Calculated properties

Compound, Space group, System, Theory, Remark, Energy relative to the P3m1 ordering [meV/atom]
hexagonal WSSe, "P-6m2, #187", P-6m2 order with 5% unlike pairs, GGA-PBE, doubtful: it includes the strain energy of another functional's geometry, 0.428